{"compound": "Cs₂KCrBr₆", "space_group": "Fm-3m", "system": "(110) slab, 7.9 Å film", "method": "HSE12", "calculated band gap [eV]": 3.4}
{"compound": "CaMgIn", "space_group": "P4/nmm", "system": "(100) slab, 17.8 Å film", "method": "r²SCAN+SOC", "calculated band gap [eV]": 0.0}